Task: estimate the r2SCAN+U result for ZrAlMnO$_{5}$ in P2$_{1}$/c.
Answer: density 5.20 g/cm^3 and E$_{hull}$ (compound itself excluded from the hull) 66 meV atom⁻¹